{"compound": "TiV3Rh4", "space_group": "#139", "method": "r²SCAN", "formation enthalpy [eV atom⁻¹]": -0.47}
{"compound": "Mg2Ge3O8", "space_group": "P63mc", "method": "SevenNet-l3i5 (machine-learned potential)", "formation enthalpy [eV atom⁻¹]": -1.98}
{"compound": "strontium indium oxide (SrIn2O4)", "space_group": "#227", "method": "MACE-MPA-0 (machine-learned potential)", "formation enthalpy [eV atom⁻¹]": -2.11}
{"compound": "IrNiSi4", "space_group": "R-3m", "method": "r²SCAN", "formation enthalpy [eV atom⁻¹]": -0.44}
{"compound": "K2HOBr", "space_group": "#11", "method": "PBEsol", "formation enthalpy [eV atom⁻¹]": -1.57}
{"compound": "Ta5WRu4", "space_group": "#123", "method": "r²SCAN", "formation enthalpy [eV atom⁻¹]": -0.33}
{"compound": "Sr2YScAg2S2Se4", "space_group": "#12", "method": "PBEsol", "formation enthalpy [eV atom⁻¹]": -1.53}
{"compound": "Ta5Ru6Cu", "space_group": "#71", "method": "PBEsol", "formation enthalpy [eV atom⁻¹]": -0.30}
{"compound": "TaNb3S8", "space_group": "Imm2", "method": "rev-vdW-DF2", "formation enthalpy [eV atom⁻¹]": -1.22}
{"compound": "half-Heusler TaCoSn", "space_group": "#216", "method": "PET-OMat-S (machine-learned potential)", "formation enthalpy [eV atom⁻¹]": -0.27}
{"compound": "HfSb", "space_group": "#198", "method": "r2SCAN+SOC", "formation enthalpy [eV atom⁻¹]": -0.61}
{"compound": "Ti2NbIn", "space_group": "#123", "method": "MS1", "remark": "doubtful: it includes the strain energy of another functional's geometry", "formation enthalpy [eV atom⁻¹]": -0.20}
{"compound": "Rb2PdH2", "space_group": "#139", "method": "r2SCAN+rVV10+SOC", "formation enthalpy [eV atom⁻¹]": -0.29}
{"compound": "ThBrCl", "space_group": "#11", "method": "r2SCAN+D3(BJ)", "formation enthalpy [eV atom⁻¹]": -1.99}
{"compound": "Ti4CrN5", "space_group": "#139", "method": "r²SCAN", "remark": "not the ground state", "formation enthalpy [eV atom⁻¹]": -1.72}
{"compound": "Ta5W4Mo", "space_group": "P4/mmm", "method": "PET-OMAD-S (machine-learned potential)", "formation enthalpy [eV atom⁻¹]": -0.09}
{"compound": "MnFe2C", "space_group": "#14", "method": "PBEsol", "formation enthalpy [eV atom⁻¹]": -0.08}
{"compound": "Ti9Zn3CN2", "space_group": "P-3m1", "method": "HSE06", "remark": "doubtful: it includes the strain energy of another functional's geometry", "formation enthalpy [eV atom⁻¹]": -0.82}
{"compound": "Zr2TaMoC4", "space_group": "#160", "method": "r²SCAN", "formation enthalpy [eV atom⁻¹]": -0.70}
{"compound": "Ag4Zn", "space_group": "#12", "method": "HSE06", "remark": "doubtful: it includes the strain energy of another functional's geometry", "formation enthalpy [eV atom⁻¹]": -0.02}
{"compound": "In4AlP4Sb", "space_group": "#119", "method": "MS0", "remark": "doubtful: it includes the strain energy of another functional's geometry", "formation enthalpy [eV atom⁻¹]": -0.28}
{"compound": "LaIn3Bi2", "space_group": "#15", "method": "PET-OMat-S (machine-learned potential)", "formation enthalpy [eV atom⁻¹]": -0.31}
{"compound": "Nb4Ga2BC", "space_group": "P-31m", "method": "SevenNet-l3i5 (machine-learned potential)", "formation enthalpy [eV atom⁻¹]": -0.53}
{"compound": "KSnFBr2", "space_group": "#11", "method": "rVV10", "formation enthalpy [eV atom⁻¹]": -1.88}